Calculated properties

sapphire (Al2O3), (Ge(Al) + Cl(O)) complex, charge -2, atom: Ge with 3 O at 2.05 to 2.11 Å, 1 Al at 2.46 Å and 1 Cl at 2.65 Å, part of the defect by HSE06 ΔSCF on r2SCAN geometries (remark: such values missed their lab check) -> Ge 2p XPS chemical shift vs. Ge on the Al site (q = +1) -5.95 eV
interstitial hydrogen at the coincidence interface of NiAl(110) and wurtzite AlN(000-1) with N termination, 1 solute per 0.93 nm², 8:11 surface unit cell match, twist angle 12.4°, AlN strain 3.7% and -2.7% by RPBE (remark: the same calculation in r2SCAN missed its lab check; an idealized interface, with no sites tried inside the AlN; the conductor would break within itself first; includes a transfer of charge that parted faces wouldn't have) -> ΔW_sep per solute atom (Rice-Wang), solute on the AlN fracture surface, negative for embrittlement -2.38 eV
Si, (Li(i) + Pt(Si)) complex, charge -1, spin 1, about Cs symmetry, nucleus: Si with 4 Si at 2.35 to 2.37 Å, 3.7 Å from the atom with the most spin, mean of 2 alike by HSE06 hybrid DFT (remark: the ground state is unsure; sensitive to the k-mesh; rough, as it's sensitive to the k-mesh; the isotropic part lacks core polarization) -> ²⁹Si HFC Axx (principal value of smallest magnitude) -17.5 MHz, intermediate-magnitude principal value of the ²⁹Si hyperfine tensor -18.3 MHz, silicon-29 hyperfine interaction along the principal axis of strongest coupling -24.0 MHz
V_O–2H complex near the interface of a-Al2O3 on a-SiO2, 1.7 angstroms inside the SiO2 (amorphous) from interface 1 by HSE06 hybrid DFT (remark: one site in one model; the passivant doesn't stay bonded at the defect; includes a wider rearrangement of the stack; an unsure charge correction; this method missed its lab check) -> (+4/+2) charge transition level above the VBM of amorphous Al2O3 1.64 eV
NH-decorated O vacancy near the interface of amorphous HfO2 on a WS2 monolayer, 1.1 angstroms inside the HfO2 (amorphous) from interface 1 by HISS (remark: one site in one model; the defect moves or rebonds away from this site; a lower structure may be missing; not checked against measurements) -> passivation reaction energy (negative if exothermic) exchanging atoms with N2 molecules and H2 molecules (Fermi level at mid-gap of monolayer WS2) 1.13 eV, passivation reaction energy (negative if exothermic) from NH3, releasing H2 (Fermi level at mid-gap of monolayer WS2) 2.36 eV
a-InGaZnO (In:Ga:Zn = 1:3:6), O atom (of a hydroxyl; neighbours Ga at 1.92 Å (which has 3 O), Zn at 2.09 Å (4 O), Zn at 2.11 Å (4 O); H at 0.984 Å; 0.98 Å from the defect) at an O vacancy holding two H (charge +2; as one H on metal and a hydroxyl; the missing O was bonded to 1 Ga and 3 Zn; nearest metals Ga at 1.6 Å, Zn at 2.1 Å, Zn at 2.1 Å, Zn at 2.6 Å and In at 3.4 Å) by HSE06 ΔSCF on r2SCAN geometries (remark: a learned potential made the glass; without the cell's charged background, about 0.2 eV higher per unit of positive charge) -> O 1s core-level shift (CLS) from the mean O binding energy in the pristine film 2.12 eV
amorphous indium zinc oxide with an atomic In:Zn ratio of 1:3, O atom (bonded to 1 In and 3 Zn; 3.94 Å from the defect) at interstitial H (charge -1; as a hydroxyl; nearest metals Zn at 2.5 Å, Zn at 2.6 Å, Zn at 2.7 Å, Zn at 2.7 Å and Zn at 2.8 Å) by LAK on r2SCAN geometries (remark: such values missed their lab check; a learned potential made the glass; it may ionize in a larger cell; metals trap two of the electrons, and in HSE06 such forms are almost never as stable as charge +1; includes a lasting rearrangement of the glass) -> ¹⁷O quadrupole coupling C_Q (eQV_zz/h) -1.37 MHz
monoclinic ZrO2 (P21/c), Hf on Zr's site next to Si on Zr's site, charge -1, spin 1/2, about C1 symmetry, nucleus: Zr with 7 O at 2.03 to 2.31 Å, 2.93 Å from the atom with the most spin by DD-PBE0 on HSE06 geometries -> ⁹¹Zr quadrupole coupling constant CQ -24.4 MHz, ∫(ρ↑ − ρ↓) dV over the atom's Voronoi cell 0.002 electrons
ScBr3_ad → ScBr2_ad + Br_ad on the (010) facet of ScSi terminated by both Sc and Si (axis lengths c < a < b) by optB88-vdW//rev-vdW-DF2 (remark: this method puts whole depositions too far uphill) -> surface reaction energy ΔE, each adsorbate in its own cell 0.53 eV
BH2OC(CH3)(CHC(CH3)(O))* → BHOC(CH3)(CHC(CH3)(O))* + H* on Mo(321) by harmonic transition-state theory on rev-vdW-DF2 (remark: this method missed its lab check on barriers; a lower, chelated state may have been missed) -> base-10 logarithm of the forward reaction rate constant in s⁻¹ at 200 °C 11.5, base-10 logarithm of the forward reaction rate constant in s⁻¹ at 300 °C 11.8, base-10 logarithm of the forward reaction rate constant in s⁻¹ at 400 °C 12.0
amorphous Ga-Zn oxide (Ga:Zn = 5:1), O atom (bonded to 3 Ga; 2.95 Å from the defect) at interstitial H (charge +1; as a hydroxyl; nearest metals Ga at 2.4 Å, Ga at 2.5 Å, Ga at 2.9 Å, Ga at 3.0 Å and Ga at 3.0 Å) by HSE06 on r2SCAN geometries (remark: such values missed their lab check; a learned potential made the glass) -> ¹⁷O quadrupole coupling C_Q (eQV_zz/h) 5.68 MHz
CHCHCCHCHCHCC* + O* -> CHCHCCCHCHCC* + OH* on Rh (100) by harmonic transition-state theory on r2SCAN+rVV10//rev-vdW-DF2 (remark: the same calculation in rev-vdW-DF2 missed its lab check on barriers) -> log10 of the forward rate coefficient in s⁻¹ per surface site at 200 °C, for unit coverages of the reactants -1.7, log10 of the forward rate coefficient in s⁻¹ per surface site at 300 °C, for unit coverages of the reactants 0.8, log10 of the forward rate coefficient in s⁻¹ per surface site at 400 °C, for unit coverages of the reactants 2.6, log10 of the reverse rate coefficient in s⁻¹ per surface site at 300 °C, for unit coverages of the reacting species 2.4